We ran AM05 on the (11-20) face of AuCuPdSn2 in P3m1 (4.4 Å thick film) (remark: doubtful: it includes the strain energy of another functional's geometry) and found that its surface energy σ is 0.88 J/m2.